monoclinic Pb<sub>5</sub>Se<sub>6</sub>Zn [#12], +1% uniaxial strain along [001] / vdW-DF2 / hole effective mass (harmonic mean over directions) 0.326 m_0
tetragonal Al<sub>2</sub>Pt [#139] / hybrid DFT (HSE06) / theoretical electronic band gap 0.00 eV; vs experimental value: Al2Pt (Fm-3m): band gap 0 eV (a metal, no gap)
triclinic C<sub>14</sub>H<sub>14</sub>N<sub>4</sub>O<sub>6</sub> [#2], +3% uniaxial strain along [100], other dimensions held / r2SCAN+rVV10 / theoretical direct gap E<sub>g</sub>,dir 2.295 eV
tetragonal AgI<sub>4</sub>Li<sub>2</sub>Na [#82] / DFT (r2SCAN) / volume per atom 36.1 Å³ per atom